[r2SCAN+rVV10 with HSE06 band edges] P3221 SiO2(10-10) grown on P3121 AlPO4(10-10): valence band lineup (SiO2 measured from AlPO4) = -0.0373 eV, conduction band lineup (SiO2 measured from AlPO4) = -0.0141 eV
[DFT-r2SCAN] tetragonal Fe2 Si2 Y1 (#139): total magnetic moment per atom = 1.00 Bohr magnetons per atom
[DFT-r2SCAN] tetragonal ordered Mg0.25Cd0.25Zn0.5S (#82): total magnetic moment per atom = 0.00 Bohr magnetons per atom
[a dielectric-dependent hybrid with spin–orbit coupling] PbZrO3/BiScO3 heterojunction, coherently strained to (001)-oriented BiScO3 (remark: this method failed a lab check: barrier for electrons): conduction band lineup (BiScO3 measured from PbZrO3) = 0.117 eV
[r2SCAN+rVV10] P63/mmc AgAlO2(10-10) covered by I-42d CuInS2(101): work of separation W_sep = 0.713 J/m^2, minimum interfacial distance = 2.17 angstrom, interface dipole potential step ΔV = 0.993 eV
[r2SCAN+rVV10 with HSE06 band edges] Sn(100) bonded to SrHfO3(001) (orthorhombic perovskite type): Schottky barrier to the conduction band = 1.86 eV
[HSE06 with r2SCAN's spin-orbit shift] 1L-Ca(OH)2/1L-SiH: calculated energy gap of SiH = 2.91 eV, calculated energy gap of Ca(OH)2 = 5.13 eV
[r2SCAN+rVV10] I4/mmm NbGa3(001) on P2/c YTaO4(001), fit 3: minimum interfacial distance = 2.12 angstrom, interface dipole potential step ΔV = 0.139 eV
[r2SCAN+rVV10] P6/mmm YCo5(0001) on Cmcm TiSi2(010): work of separation W_sep = 4.68 J/m^2, minimum interfacial distance = 2.24 angstrom, contact potential difference Φ(YCo5) − Φ(TiSi2) = -0.860 eV
[r2SCAN+rVV10] P3121 Te(10-10) covered by F-43m InAs(110): work of separation W_sep = 0.538 J/m^2, minimum interfacial distance = 2.67 angstrom, interface dipole potential step ΔV = -0.0712 eV
[r2SCAN+rVV10] Sn(100) bonded to HfO2(001) (baddeleyite structure) (remark: this method failed a lab check: a work of adhesion's change between two substrates): work of separation W_sep = 0.680 J/m^2, work of adhesion W_ad (at most 2γ_metal) = 0.682 J/m^2, equilibrium contact angle = 81.4 °
[HSE06 with spin–orbit coupling] In0.8125Ga0.1875As0.0625Sb0.9375/In0.875Al0.125As0.4375Sb0.5625 heterojunction, coherently strained to (001)-oriented In0.75Ga0.25Sb (remark: a layer has next to no gap): conduction band lineup (In0.875Al0.125As0.4375Sb0.5625 measured from In0.8125Ga0.1875As0.0625Sb0.9375) = -0.141 eV, valence band lineup (In0.8125Ga0.1875As0.0625Sb0.9375 measured from In0.875Al0.125As0.4375Sb0.5625) = 0.112 eV, calculated energy gap of In0.8125Ga0.1875As0.0625Sb0.9375 = 0.0452 eV, calculated energy gap of In0.875Al0.125As0.4375Sb0.5625 = 0.0163 eV
[r2SCAN+rVV10] Fm-3m RbI(100) covered by Fm-3m KI(100): work of separation W_sep = 0.312 J/m^2, minimum interfacial distance = 3.52 angstrom, interface dipole potential step ΔV = 0.266 eV
[r2SCAN+rVV10 with HSE06 band edges] P-4m2 InGaSb2(112) [zincblende (110)] on Fddd Sc2S3(001): valence band lineup (InGaSb2 measured from Sc2S3) = 1.44 eV, conduction band lineup (InGaSb2 measured from Sc2S3) = -0.384 eV
[DFT-r2SCAN] beta-SiB3: energy released on reaction with solid magnesium = 1.31 eV per Mg atom, first-step mass gain due to Mg uptake = 10.0 %
[DFT-r2SCAN] Ba3Sr/a-HfO2 (remark: a learned potential made the glass; this method failed a lab check: effective work function on HfO₂): effective workfunction Φ_eff = 3.33 eV
[r2SCAN+rVV10] I4/mmm Ba2HfS4(001) covered by C2/c SrSiO3(11-1): work of separation W_sep = 0.476 J/m^2, minimum interfacial distance = 2.54 angstrom, interface dipole potential step ΔV = 0.147 eV
[r2SCAN+rVV10 with HSE06 band edges] P63/mcm Y5Ge3(0001) on a P63mc CdSe(10-10) substrate (remark: this method failed a lab check: a barrier's change between two metals on one substrate): Schottky barrier to the conduction band = -0.448 eV, Schottky barrier to the valence band = 1.90 eV
[r2SCAN+rVV10] Pnma NaMgF3(001) covered by Ima2 Ca2Ga2O5(010): work of separation W_sep = 1.70 J/m^2, minimum interfacial distance = 1.96 angstrom, interface dipole potential step ΔV = 0.238 eV
[HSE06 with r2SCAN's spin-orbit shift] 1L-HfNCl/1L-MoS2: calculated energy gap of MoS2 = 2.07 eV, calculated energy gap of HfNCl = 3.37 eV
[r2SCAN+rVV10] Pm-3m CsAu(110) on R-3c Al2O3(0001): work of separation W_sep = 1.15 J/m^2, minimum interfacial distance = 2.50 angstrom, interface dipole potential step ΔV = -1.25 eV
[r2SCAN+rVV10 with HSE06 band edges] Fm-3m Au(100) on an I4/m Ba2CaWO6(001) substrate (remark: this method failed a lab check: a barrier's change between two metals on one substrate): Schottky barrier to the conduction band = 1.52 eV, Schottky barrier to the valence band = 2.73 eV
[r2SCAN+rVV10] P4/nmm NaMgAs(001) covered by F-43m TbNiSb(110), fit 2: work of separation W_sep = 0.780 J/m^2, minimum interfacial distance = 2.88 angstrom, interface dipole potential step ΔV = 1.39 eV
[HSE06 with spin–orbit coupling] MgSTe (68.75% Te)/ZnMgTe (68.75% Zn) heterojunction, coherently strained to (110)-oriented MgS0.3125Te0.6875: conduction band lineup (Zn0.6875Mg0.3125Te measured from MgS0.3125Te0.6875) = 0.0916 eV, valence band lineup (MgS0.3125Te0.6875 measured from Zn0.6875Mg0.3125Te) = -0.608 eV, calculated energy gap of MgS0.3125Te0.6875 = 2.72 eV, calculated energy gap of Zn0.6875Mg0.3125Te = 2.20 eV